Fe₄RhPt [P2/m]
functional: r²SCAN
unit-cell edge length a: 4.120 Å
unit-cell edge length b: 4.119 Å
lattice parameter c: 5.042 Å
density ρ: 11.08 g cm⁻³
average nearest-neighbor distance: 2.530 Å
average bond length from Rh to its 14 closest atoms: 2.752 Å

Pt₅NiGe₃(0 1 0) [Amm2], 11.5 Å film
functional: r²SCAN
surface energy: 1.31 J m-2

La₂PdCuO₆, (11-20) thin film, about 8 Å thick, with S for the outermost O
functional: HSE06
remark: doubtful: a missing or small moment may come from starting with too little spin, or none
calculated bandgap: 0.00 eV

InAlNSb(11-20) [P3m1], 7.8 Å film
functional: r²SCAN
EA: 4.61 eV

Pt₇Ag₅ [P2/m]
functional: GGA-PBEsol
incompressibility: 204 GPa

Sc₅PtNi₄(1 1 0) [P4/mmm], 8.9 Å film
functional: WC
remark: doubtful: it includes the strain energy of another functional's geometry
surface energy: 1.56 J m-2

YNbSi(1 0 0) [P4/nmm], 7.9 Å film
functional: GGA-PBEsol
electronic density of states near the Fermi level (within about 0.2 eV): 0.989 states/eV per atom

Au₂Bi₃(0001) [P6₃/mmc], 13.3 Å film
functional: HSE06
calculated bandgap: 0.00 eV

AlCl3 [R-3], sheet, 3 layers
functional: r2SCAN+rVV10
calculated bandgap: 6.11 eV

NbRh [Pmma], (001) surface, 9.6 Å film
functional: PET-OMat-S (machine-learned potential)
surface energy: 2.05 J m-2

Pb₂SeTe [C2/m], Al_Pb defect (site 2 of 2), 1 in 18
functional: HSE06
calculated energy gap between occupied and unoccupied states: 0.000 eV

TaV₂SnS₈ [P2/m], In_V defect (site 2 of 2), 1 in 4
functional: HSE06+D3(BJ)
remark: doubtful: it includes the strain energy of another functional's geometry
ΔE_sub: 2.51 eV

Li₂CdSiS₄ [I-4]
functional: HSE06
calculated lowest direct bandgap: 4.487 eV
lab value: Li2CdSiS4 (orthorhombic, Pmn21): band gap = 3.76 eV

WMoS3Se [Pmc21], sheet, 2 layers
functional: r2SCAN+D3(BJ)
cleavage energy: 0.49 J m-2

Cd₈S₃Se₅ [P3m1], neutral Va_Cd defect (site 5 of 8), 48-atom cell, from the pure elements
functional: r²SCAN
formation energy: 3.97 eV

Pt₉CuZn₂ [P4/mmm]
functional: r²SCAN
enthalpy of formation: -0.29 eV/atom

TaPt₈(1 1 0) [I4/mmm], 5.9 Å film
functional: HSE06
calculated bandgap: 0.00 eV

HfCo5 [F-43m], neutral Co-on-Hf antisite, 24-atom cell, Co-rich
functional: HSE06
remark: doubtful: it includes the strain energy of another functional's geometry
formation energy: -0.84 eV

MgLaSn [I4/mmm], neutral Va_La defect, 30-atom cell
functional: r²SCAN
remark: doubtful: the average over energy may be far from the value at the Fermi level itself, and can even change the other way
electronic density of states near the Fermi level (within about 0.4 eV): 0.501 states/eV per atom

Co₃Pt₅ [Cmmm], neutral Va_Co defect (next to 4 Co and 8 Pt), 32-atom cell, Co-rich
functional: GGA-PBEsol
formation energy: 1.56 eV

ScAgCuAl [F-43m], neutral Ag_Al defect, 32-atom cell, from the pure elements
functional: GGA-PBEsol
formation energy: 0.85 eV

CoRu₃Ag₆Cu₆ [Pm]
functional: HSE06
magnetic moment per atom: 0.39 μB per atom

Sn₂GeSiO₈ [C2]
functional: MACE-MPA-0 (machine-learned potential)
volume per atom: 18.2 Å³/atom

Cs2PbPdCl6 [Fm-3m], neutral Cl vacancy, 40-atom cell
functional: SG4
electronic density of states near the Fermi level (within about 0.4 eV): 0.331 states/eV per atom